Cu3La2Si(10-10) surface (space group P63/mmc, No. 194), film thickness 4.8 Å
functional: r2SCAN
work function: 2.42 eV

As3GaHf2 (space group P-4m2, No. 115), aluminum dopant on a gallium site, 1 out of 8
functional: r2SCAN
electronic density of states near the Fermi level (within about 0.4 eV): 0.333 states/eV per atom

CsK2Sb (space group Fm-3m), Se substituting for Sb, 1 in 8
functional: BLYP
remark: doubtful: it includes the strain energy of another functional's geometry
substitution energy: -0.55 eV

Ge2Ni7Si(100) surface (space group I4/mmm, No. 139), film thickness 5.4 Å
functional: PBEsol
surface energy γ: 1.92 J/m^2

BaCaCdPBi (space group Cmc21)
functional: SevenNet-0 (machine-learned potential)
E_f: -0.86 eV per atom

CdHgSeTe (space group P-4m2, No. 115), arsenic dopant on a tellurium site (next to 4 Hg), 1 out of 8
functional: PET-OMat-S (machine-learned potential)
substitution energy: 0.80 eV

Br2I6NbTa (space group C2, No. 5)
functional: PBE0-1/3
calculated bandgap: 2.09 eV

CsCaI3 (space group R-3c), Br substituting for I, 1 in 18
functional: HSE06
remark: doubtful: the cells may differ in a second way, such as a distortion that only some of them made, so their differences needn't come from the stated change
lattice parameter a: 8.736 Å
unit cell dimension c: 21.18 Å
relative change in mean atomic volume: -1.411 %

MgS2SeTeZn3 (space group Pm, No. 6)
functional: WC
volume per atom: 22.8 Å³ per atom

TiIrCuAl (space group F-43m), (110) surface, 4.3 Å film
functional: HSE06
electronic density of states near the Fermi level (within about 0.2 eV): 0.751 states/eV per atom

BaLa4(101) surface (space group I4/mmm, No. 139), film thickness 7.3 Å
functional: HSEsol
electronic density of states near the Fermi level (within about 0.2 eV): 1.347 states/eV per atom

AlNi4(001) surface (space group I4/m, No. 87), film thickness 5.3 Å
functional: r2SCAN
electronic density of states near the Fermi level (within about 0.2 eV): 1.495 states/eV per atom

CoOsF6 (space group R-3), (11-20) surface, 13.0 Å film
functional: r2SCAN
calculated bandgap: 0.42 eV

CaClInO2 (space group C2/m, No. 12)
functional: MACE-MPA-0+D3(BJ) (machine-learned potential)
E_f: -2.33 eV per atom

Ga4Nb3O16Ta (space group C2, No. 5)
functional: MACE-MPA-0 (machine-learned potential)
K_0: 178 GPa

Sr3CaO12 (space group C2)
functional: PBEsol
average electron effective mass: 1.34 m0